First-principles data

crystal; space group; theory; elastic Debye temperature θD [K]
rhombohedral Zn2PtCa; R3m; PBEsol; 248.9
Rb3TaS2Se2; Fmm2; PBEsol; 129.8